bare Ir(111), C atom (in CH3Zn; bonded to 3 H and Zn) of reacted ZnMe2 (split into CH3Zn (on Ir) and CH3 (on Ir)), coverage 0.98 per nm² by r²SCAN+rVV10 (remark: other products may be lower) → bond length C-H 1.09 Å, bond length C-Zn 1.93 Å, height above the adsorbate-free surface's top heavy atom 4.0 Å
diamond cubic Si (Fd-3m), Rh_Si, charge 0, spin 1/2, about C3v symmetry, nucleus: Si with 4 Si at 2.35 to 2.36 Å, 5.88 Å from the atom with the most spin, mean of 3 alike by PBEsol on HSE06 geometries (remark: sensitive to the k-mesh) → net spin on the atom (in its Voronoi cell) 0.011 electrons
gas-phase dissociative electron attachment e⁻ + SiEtCl2 → SiCl2⁻ + C2H5 by B2GP-PLYP-D3(BJ)//ωB97X-D3(BJ) (remark: not checked against measurements) → thermochemical threshold energy at 0 K 0.74 eV
RuF on SiF-precovered Ru(0001) (7.9 SiF/nm²), surface cell area 1.02 nm² by rev-vdW-DF2 (remark: the layer rearranges into a lower form than its reference; the search may have missed a lower arrangement of the layer) → net Bader charge on the adsorbate -0.68 e, work function change on adsorption 0.31 eV, highest harmonic wavenumber of the adsorbate 589 cm-1
N* on clean NiAl(110), coverage of 1.08 × 10¹⁴ cm⁻² by vdW-DF2 (remark: the same calculation in r2SCAN+rVV10 missed its lab check; a bond of the surface opens) → adsorption energy (negative if bound) -5.19 eV, adsorption energy (against half a free N2 molecule) -0.07 eV
A15 Mo3Ir, r2SCAN-optimized geometry by LAK + Boltzmann transport with a constant mean free path (remark: not checked against measurements; the lattice has imaginary phonons at 295 K in one or more functionals) → transverse orbital magnetoresistance Δρ/ρ (averaged over three axes, with field times mean free path at 100 T nm) 4.4 %, transverse orbital magnetoresistance Δρ/ρ (averaged over three axes, with field times mean free path at 1000 T nm) 73 %, longitudinal orbital magnetoresistance Δρ/ρ (averaged over three axes, with field times mean free path at 100 T nm) 2.0 %, longitudinal orbital magnetoresistance Δρ/ρ (averaged over three axes, with field times mean free path at 1000 T nm) 21 %
clean TiN (100) facet, reaction HfCl4 → HfCl3* + Cl* at a full inhibitor layer of butanal (bound by butanal → C4H7O* + ½ H2; 5.6 per nm²), less one molecule per cell,, 10 Pa gas pressure, 1.78 nm² cell by transition-state theory on optB88-vdW//r²SCAN+rVV10 (remark: not checked against measurements; from a constrained structure, not a true saddle; other bonds change too; the product can fall back, so it assumes a further step that takes 1 s; with estimated vibrations) → log10 of the net rate per site in s⁻¹, ignoring competing reactions (150 °C) 3.7, log10 of the net rate per site in s⁻¹, ignoring competing reactions (250 °C) 2.3, log10 of the net rate per site in s⁻¹, ignoring competing reactions (350 °C) -0.1
clean W(100) surface, one impact of a neutral 8 eV He atom, incidence: normal, impact parameters: 1.18 Å and 1.79 Å (two first-layer W atoms), slab temperature: 0 K, depth origin: topmost host atom, positive downward by r²SCAN molecular dynamics (remark: one trajectory, not a mean) → gain in potential energy (at 25.3 fs) 3.54 eV, gain in potential energy (at 33.9 fs) 3.45 eV, gain in potential energy (at 38.1 fs) 1.05 eV, gain in potential energy (at 41.7 fs) 0.37 eV, gain in potential energy (at 48.7 fs) 0.20 eV, gain in potential energy (at 90.8 fs) 0.41 eV
In-Zn-O in the amorphous phase (In:Zn at. ratio 1:1), Zn atom (bonded to 4 O at 1.94 to 2.02 Å), defect-free quenched configuration #4 by r²SCAN with semicore states (remark: such values missed their lab check; a learned potential made the glass) → quadrupole coupling C_Q of ⁶⁷Zn -15.2 MHz
amorphous In-Ga-Zn-O (In:Ga:Zn = 1:2:1), O atom (bonded to 1 In, 1 Ga and 1 Zn; 3.70 Å from the defect) at interstitial H (charge -1; as a hydroxyl; nearest metals Ga at 2.5 Å, Ga at 2.6 Å, Ga at 2.6 Å, In at 2.7 Å and Ga at 3.4 Å) by LAK on r²SCAN geometries (remark: such values missed their lab check; a learned potential made the glass; metals trap two of the electrons, and in HSE06 such forms are almost never as stable as charge +1; includes a lasting rearrangement of the glass) → quadrupole coupling C_Q of ¹⁷O 6.06 MHz
HfCl4 adsorbed on fluorinated hexagonal La2O3(0001), with 15.0 F per nm², adsorbed without dissociation, 0.83/nm² by r²SCAN+rVV10 (remark: one of several forms of this termination; the surface is metastable, as it has a lower form; a bond of the surface opens) → deformation energy of the surface 2.76 eV, deformation energy of the adsorbate 1.61 eV, interaction energy of the deformed adsorbate and surface -6.50 eV, nonlocal dispersion term of the adsorption energy -0.59 eV, zero-point energy change on adsorption 0.02 eV, highest harmonic wavenumber of the adsorbate 400 cm-1
In/F co-substituted anatase TiO2 with 2 In on the Ti sublattice and 2 F on the O sublattice per 8 f.u., most stable configuration found, cell and ions fully relaxed, P-421m symmetry, ideal anatase axes (a ≤ b) by PBEsol on r²SCAN+rVV10 geometries (remark: this method missed its lab check) → optical permittivity along a 5.57, optical permittivity along b 5.57, optical permittivity along c 5.52
amorphous Si3N4 with 4.3 NH2 and 4.3 NH per nm², reaction N-H* + GeCl4 → N-GeCl3* + HCl, 1.16 nm² cell, gas at 10 Pa by transition-state theory on HSE06-D3(BJ)//r²SCAN+rVV10 (remark: r2SCAN+rVV10 missed its lab check on sticking probabilities; includes a surface proton's move; its edge-sharing tetrahedra may be unusually reactive; one patch of a glass that a learned potential made; the slab has a lower form) → Arrhenius activation energy of the reaction from the adsorbed state (250 °C) 0.75 eV, log10 of the rate constant of the reaction from the adsorbed state in s⁻¹ (250 °C) 4.8
gas-phase insertion reaction of SiCl2 with BBr3 giving BBr2SiBrCl2 by r²SCAN-D4//ωB97X-D3(BJ) (remark: the same calculation in ωB97M-V missed its lab check on activation energies) → activation enthalpy at 298 K (from separated reactants, singlet path) -10.5 kJ/mol
InGaZnO4 (amorphous, low density, 4.75 g/cm³), Ga atom (neighbours O at 1.81, 1.83 and 1.83 Å; nearest metal In at 3.02 Å; 2.05 Å from the defect) at an O vacancy (charge +1; the missing O was bonded to 2 In, 1 Ga and 1 Zn; nearest metals Ga at 2.1 Å, In at 2.1 Å, Zn at 2.6 Å, In at 2.6 Å and Zn at 3.5 Å) by r2SCAN (remark: a learned potential made the glass; this form is never the stable one in HSE06) → net s spin on the atom (in its PAW sphere) 0.031 electrons, net p spin on the atom (in its PAW sphere) 0.033 electrons, net d spin on the atom (in its PAW sphere) 0.013 electrons
TiB2 (P6/mmm), interstitial O, under 1 bar each of H2O and H2, if no compound forms by r²SCAN+rVV10 on rescaled r²SCAN geometries (remark: not checked against measurements) → log10 of the solubility in O atoms per host atom (100 °C) -65.5, log10 of the solubility in O atoms per host atom (400 °C) -37.4, log10 of the solubility in O atoms per host atom (800 °C) -24.2
Cu(iPr-amd) adsorbed on Al-terminated θ-CuAl2(001) precovered with 15.9 Al per nm², 1.83 nm² cell, iPr-amd: N,N'-diisopropylacetamidinate by rev-vdW-DF2 → net Bader charge on the adsorbate -1.72 e, work function change on adsorption -0.76 eV, highest harmonic wavenumber of the adsorbate 3077 cm-1
bixbyite In2O3 (Ia-3), F on O's site next to Mg on In's site, charge +1, spin 1/2, on the In site with 6 O at a mean 2.18 Å, about C1 symmetry, nucleus: O with 4 In at 2.14 to 2.30 Å, 2.7 Å from the atom with the most spin by HSE06 → isotropic ¹⁷O hyperfine coupling a -12.2 MHz, axial ¹⁷O hyperfine coupling b (A∥ = a + 2b) -14.7 MHz, quadrupole coupling eQVzz/h of ¹⁷O -1.35 MHz, field-gradient asymmetry η 0.69, net spin on the atom (in its Voronoi cell) 0.082 electrons, net s spin on the atom (in its PAW sphere) 0.002 electrons
Co substituting for Si at the B20 CoSi(001)/Ti-terminated TiN(111) coincidence interface, 1.15 nm² per antisite atom, 6:15 surface unit cells, rotation angle 0°, misfit strains of 1.5% and -2.4% taken up by TiN by r2SCAN (remark: not checked against measurements; an idealized interface, with no sites tried inside the TiN; the host has moments that may be an artifact; the interface was relaxed in a higher electronic state) → segregation energy from a substitutional site in bulk CoSi (negative if bound) (most stable site) -0.91 eV
ferroelectric orthorhombic HfO2, K_Hf by DD-RSH-CAM → highest stable charge 3 e, lowest stable charge -3 e
gas-phase dissociation ZnCp2⁻ (rearranged) → ZnCp⁻ + Cp by ωB97M-V//ωB97X-D3(BJ) (remark: not checked against measurements) → dissociation energy at 0 K 1.12 eV
aqueous conversion of [NbO(NH2OH)(OH)3(H2O)] (distorted octahedral, singlet, ligand bound by 1 O on N, protonated at amine N) to [NbO(NH2O)(OH)2] (trigonal bipyramidal, singlet, ligand bound by 1 O on N and 1 amine N), balanced by liquid water; ligand, in any protonation state: hydroxylamine by PBE0-D3(BJ)/SMD//B3LYP-D4 with no outer waters (remark: not checked against measurements) → standard Gibbs energy change at 25 °C -14.7 kJ/mol
the aqueous cleavage of the Si-O bond of Si(CH3)3-OH (a cluster model of a low-k organosilicate) by F⁻, 3 further explicit waters, etchant at 1 mol/L, associative path by ωB97M-V/SMD//B3LYP-D4 (remark: this method missed its lab check) → Gibbs energy of the reactant complex relative to the separated reactants (25 °C) 27.3 kJ/mol, Gibbs energy of the first transition state relative to the separated reactants (Si-F forms, 25 °C) 84.9 kJ/mol, Gibbs energy of the intermediate relative to the separated reactants (adduct, 25 °C) 68.3 kJ/mol, Gibbs energy of the second transition state relative to the separated reactants (Si-O breaks, 25 °C) 96.4 kJ/mol, Gibbs energy of the product complex relative to the separated reactants (25 °C) 73.3 kJ/mol
a 6-atom Al cluster on hydroxylated α-Al2O3(0001), with 15.3 bridging OH per nm² by r²SCAN+rVV10 (remark: this method missed its lab check; reactions weren't searched for, so a lower one may exist) → energy of a form that breaks surface bonds, relative to the lowest intact form -1.19 eV
clean Rh(111) surface, C atom (bonded to H, 2 C and Co; one of 5 alike) of intact adsorbed CoCp(CO)2, coverage 1.01 × 10¹⁴ cm⁻² by PBEsol ΔSCF on r²SCAN+rVV10 geometries (remark: not checked against measurements; at best metastable, as a reacted form is lower) → core-level C 1s binding-energy shift (relative to C bonded to H, 2 C and Co in gaseous CoCp(CO)2, after adding the adsorbate-free surface's work function) -1.65 eV
an isolated pair of neutral Be and Ni atoms, lowest electronic state found, head-on collision, by centre-of-mass energy by scalar-relativistic PBE0 (remark: not checked against measurements) → distance of closest approach (at 1 eV) 1.381 Å, distance of closest approach (at 3 eV) 1.262 Å, distance of closest approach (at 10 eV) 1.067 Å, distance of closest approach (at 30 eV) 0.865 Å, distance of closest approach (at 100 eV) 0.654 Å, distance of closest approach (at 300 eV) 0.4658 Å
cubic Ag (Fm-3m), unsupported Ø 0.55 nm nanowire with [110] axial orientation, made, periodic cell containing 4 atoms by RPBE on rescaled r²SCAN geometries (remark: not checked against measurements) → excess energy over the bulk crystal (0 K) 0.523 eV/atom, excess energy per nominal surface area (0 K) 0.63 J/m²
nitrogen replacing one titanium atom 4.6 Å below the C54 TiSi2(131) surface terminated by silicon and titanium, N relaxes to an off-site position, axes chosen so that a < b < c by BEEF-vdW on rescaled rev-vdW-DF2 geometries (remark: the same calculation in rev-vdW-DF2 missed its lab check on pure metals) → substitution energy (N taken from gaseous NH3 minus 3/2 H2, Ti returned to solid Ti) 4.46 eV
SnO2 (space group P42/mnm) with 2.08% of the Sn atoms replaced by W (5.7×10²⁰ cm⁻³), periodically repeated neutral dopants, lattice constants fixed at the undoped r2SCAN values, no SOC by TASK on r²SCAN geometries (remark: not checked against measurements; dopant states pin the Fermi level, so the carrier count is an estimate) → band velocity relative to the undoped band's (corrected for the array's band folding, conduction band, at the level that one electron per dopant would reach) 0.97, spectral weight kept by the unfolded band (conduction band, at the level that one electron per dopant would reach) 92 %, share of the band on W (conduction band, at the level that one electron per dopant would reach) 2.4 %, share of the band on the replaced atom before doping (conduction band, at the level that one electron per dopant would reach) 1.2 %
transition state 3 for aqueous-phase rupture of the Si–N bond by OH⁻ in a Si(NHSiH3)F2-NHSiH3 cluster representing silicon nitride, 3 further explicit waters, etchant at 1 mol/L, associative path; at this point: Si-N breaks and H transfer by ωB97M-V/SMD//B3LYP-D4 → Si-N Wiberg bond order (bond to the leaving group) 0.35, intrinsic atomic orbital charge on the central Si 1.86 e, intrinsic atomic orbital charge on the leaving N -0.95 e
isolated Y⁰–Y⁰ atom pair, lowest state found, E(AB) − E(A) − E(B) by scalar-relativistic LDA (remark: not checked against measurements) → interaction energy (0.3 Å apart) 9469.1 eV, interaction energy (0.35 Å apart) 6314.9 eV, interaction energy (0.4 Å apart) 4433.0 eV, interaction energy (0.45 Å apart) 3234.0 eV, interaction energy (0.5 Å apart) 2313.7 eV, interaction energy (0.6 Å apart) 1257.6 eV
CH3-terminated amorphous SiO2 (4.1 Si-CH3 nm⁻²), C atom (in a molecule with no bond to the surface; bonded to 4 C) of intact adsorbed dicobalt hexacarbonyl tert-butylacetylene, coverage 0.69 × 10¹⁴ cm⁻² by r²SCAN ΔSCF on r²SCAN+rVV10 geometries (remark: its lab check passed, but had no case like this; one small patch, and a learned potential made the glass) → core-level C 1s binding energy (from the vacuum level of the adsorbate-free surface, calibrated to one measured line) 290.22 eV